First-principles data

When the (1 1 0) facet of Ta3Nb4Mn [P4/mmm] (11.3 Å thick) is calculated with GGA-PBEsol, the work function is 4.59 eV.
We ran GGA-PBEsol on FeIr4Rh3 [C2/m] and found that its density of states within about 0.2 eV of the Fermi level is 1.166 states/eV per atom, its spin polarisation near the Fermi level is 5.28 %, its shear modulus (Hill average) is 169.8 GPa, its Young's modulus (Hill average) is 432.4 GPa, its largest spin moment on one atom is 2.627 μB and its Poisson's ratio (Hill average) is 0.273.
We ran HSE on the (1 1 1) facet of Ni8N [Fm-3m] (16.4 Å thick) (remark: doubtful: the cells may be in different spin or electronic states, so their differences needn't come from the stated change) and found that its density of states within about 0.2 eV of the Fermi level is 0.176 states/eV per atom and its spin polarisation near the Fermi level is -24.97 %.
We ran optB88-vdW on Si substituting for Ge (next to 2 Ge and 8 Hf) in Hf4MoGe3 [C2/c] (1 in 12) and found that its density of states within about 0.4 eV of the Fermi level is 0.542 states/eV per atom.
We ran LDA on the Ni_Fe defect in cubic strontium ferrate(IV) (on 1 of 8 sublattice sites) and found that its density of states within about 0.4 eV of the Fermi level is 0.289 states/eV per atom, its spin polarisation near the Fermi level is -30.13 %, its net spin moment of the cell is 25.14 μB and its largest spin moment on one atom is 2.708 μB.
When the (3 1 1) facet of fluorite-type platinum dialuminide (14.2 Å thick) is calculated with HSE, the calculated band gap is 0.00 eV. Measurements on bulk PtAl2 (Fm-3m) find a band gap of 0 eV (a metal, no gap).
We ran HSE03 on the (10-10) facet of YCuPb [P63mc] (7.9 Å thick) and found that its density of states within about 0.2 eV of the Fermi level is 0.443 states/eV per atom.
When the (11-20) surface of KHBr2 [P63/mmc] (10.2 Å film) is calculated with r²SCAN, the surface energy is 0.12 J/m2.
When the (1 1 0) facet of Zr5Rh4Cu [P4/mmm] (9.3 Å thick) is calculated with GGA-PBEsol, the work function is 3.88 eV.
We ran r²SCAN on the (10-10) facet of Y3IrPd2Al3 [P-62m] (6.0 Å thick) and found that its work function is 2.89 eV.
When TiMo3Ga2C2 [P3m1] is calculated with PET-MAD-S 1.6 (machine-learned potential), the energy of formation is -0.37 eV/atom.
When the (1 0 0) facet of SrGaN [P4/nmm] (9.4 Å thick) is calculated with GGA-PBEsol, the work function is 2.83 eV.
When the V_Zn^{×} defect (5-fold site) in Sr2PtZn3Ge4 [P-4m2] (30-atom supercell, referenced to the pure elements) is calculated with r²SCAN (remark: doubtful), the defect formation energy is 0.76 eV.
When a neutral Cl vacancy in Zr2Br5Cl [Amm2] (32-atom cell) is calculated with r2SCAN+D3(BJ), the mean outward shift of the defect site's first shell of neighbours is 0.215 Å and the largest shift of a host atom is 0.217 Å.
When the Au_Ge^{×} defect in BaAuGe [P63/mmc] (24-atom supercell, referenced to the pure elements) is calculated with r²SCAN (remark: doubtful), the defect formation energy is -0.16 eV.
When InGaAl4Sb6 [Cm] is calculated with GGA-PBEsol, the energy of formation is -0.10 eV/atom.